Simulation summary

We ran a learned potential, on a structure that the potential relaxed and DFT didn't on CaO<sub>2</sub>Pd (C2/m) and found that its V<sub>MLIP</sub> (MLIP-relaxed geometry, not DFT-relaxed) is 12.92 A^3/atom, its formation energy from a machine-learning potential on its own relaxed structure without DFT relaxation is -1.915 eV atom⁻¹ and its ΔE<sub>MLIP</sub> vs. competing phases (MLIP-relaxed, not DFT-relaxed) is 86 meV atom⁻¹.
We ran a learned potential, on a structure that the potential relaxed and DFT didn't on H<sub>6</sub>LuRu (F-43m) and found that its V<sub>MLIP</sub> (MLIP-relaxed geometry, not DFT-relaxed) is 9.49 A^3/atom, its formation energy from a machine-learning potential on its own relaxed structure without DFT relaxation is -0.129 eV atom⁻¹ and its ΔE<sub>MLIP</sub> vs. competing phases (MLIP-relaxed, not DFT-relaxed) is 222 meV atom⁻¹.